## a free-standing (101) film of 6 cation layers cut from polar orthorhombic (Pca21) Hf0.5Zr0.5O2, polar axis c, Hf and Zr in alternate planes, with 1 × (F⁻ added on the positive face and O replaced by F on the negative face) per 37 Å² cell
PBEsol on r2SCAN+rVV10 geometries results
remark: not checked against measurements
surface formation energy (mean of both faces, relative to the crystal and free HF and H2O at 0 K): 0.97 J/m²
E − E$_{ref}$ (ref.: bulk monoclinic P21/c with isolated HF and H$_2$O at 0 K): 428.1 meV per cation
ΔE$_{bulk}$ of the parent phase relative to the m-phase (P21/c): 55.2 meV per cation
reaction energy per pair of surface charges added to the bare film, consuming HF and releasing H$_2$O (negative = favorable): -3.780 eV
vacuum level offset ΔE$_{vac}$ (positive polar face minus negative polar face): -0.32 eV

## freestanding ($\bar{1}$11)-oriented monoclinic ZrO$_2$ (P21/c) thin film with a thickness of 5 cation layers, 3 NH$_3$ adsorbed on each surface per 44 Å² cell
LDA on r2SCAN+rVV10 geometries results
remark: not checked against measurements
surface formation energy (mean of both faces, relative to the crystal and free NH3 at 0 K): 0.00 J/m²
energy with respect to the bulk monoclinic (P21/c) phase and isolated NH$_3$ at 0 K: -0.1 meV per cation
integral adsorption energy per NH$_3$, starting from the uncovered film (negative for exothermic uptake): -1.195 eV

## a free-standing (010) film of 8 cation layers cut from polar orthorhombic (Pca21) HfO2, polar axis c, in-plane lattice relaxed, with areas as cut, bare
HSE06 on r2SCAN+rVV10 geometries results
remark: not checked against measurements
surface formation energy (mean of both faces): 1.91 J/m²
energy difference E − E$_m$ (m: bulk monoclinic P21/c phase): 465.0 meV per cation
ΔE$_{bulk}$ of the parent phase relative to the m-phase (P21/c): 72.4 meV per cation
absolute value of the vacuum-level discontinuity across the film: 0.00 eV

## free-standing fluorite-type CeO$_2$ (Fm-3m) nanosheet with (110) faces and 8 cation layers, 4 H$_2$O adsorbed on each surface per 42 Å² cell
PBEsol on r2SCAN+rVV10 geometries results
remark: the same calculation in r2SCAN+rVV10 missed its lab check
surface formation energy (mean of both faces, relative to the crystal and free H2O at 0 K): -0.24 J/m²
integral adsorption energy per H$_2$O, starting from the uncovered film (negative for exothermic uptake): -0.906 eV

## a free-standing (110) film of 10 cation layers cut from rock salt (Fm-3m) MgO, at -2% biaxial strain, bare
one-shot HSE06 on r2SCAN+rVV10 orbitals and geometries results
remark: not checked against measurements
surface formation energy (mean of both faces, relative to the equally strained crystal): 2.45 J/m²
energy relative to the bulk rock salt (Fm-3m) phase without strain: 390 meV per cation
energy of the equally strained crystal that it was cut from relative to the bulk rock salt (Fm-3m) phase without strain: 25.4 meV per cation

## free-standing slab model of the anatase (I41/amd) TiO$_2$ (001) surface containing 6 cation layers, -2% equibiaxial strain, adsorbate-free
HSE06 on r2SCAN+rVV10 geometries results
remark: not checked against measurements
surface formation energy (mean of both faces, relative to the equally strained crystal): 1.02 J/m²
absolute value of the vacuum-level discontinuity across the film: 0.00 eV